Calculations on Nb substituting for Hf in Hf2NiAl3 (R-3m) (1 in 8) with PBEsol yield a DOS near E_F (about ±0.4 eV) of 0.795 states/eV per atom.
Calculations on Cr12AlGaGe2 (Fm-3) with r2SCAN yield a DOS near E_F (about ±0.4 eV) of 0.679 states/eV per atom and a mixing energy relative to Cr₆GaGe and Cr₆AlGe in the Pm-3 structure of -1.405 meV/atom.
With PBEsol+D3(BJ), we obtain for InGa3AlP5 (Cm) (remark: doubtful: it includes the strain energy of another functional's geometry) a formation energy of -0.33 eV/atom.
With PBEsol, we obtain for Cd substituting for Zn in La13Zn2 (P-1) (1 in 4) a substitution energy E_sub of -0.06 eV.
With PBEsol, we obtain for a zirconium dopant on a scandium site (site 2 of 3) in Sc₈C₅ (#12) (1 in 16) a DOS near E_F (about ±0.4 eV) of 0.672 states/eV per atom.
With HSE06, we obtain for a Ga₃Ag₃Ca(001) slab (#11) (8.9 Å film) (remark: doubtful: it includes the strain energy of another functional's geometry) a surface formation energy of 0.83 J m-2.
With SOGGA, we obtain for Fe₂BaF₈ (#5) a largest single-site spin moment (m_max) of 4.065 μ_B.
With HSE06, we obtain for a neutral O vacancy (3-fold site) in Hg2WO4 (C2/c) (28-atom cell) a theoretical max. energy gap near E_F of 2.330 eV and a theoretical electronic gap between occupied and empty levels of 2.330 eV.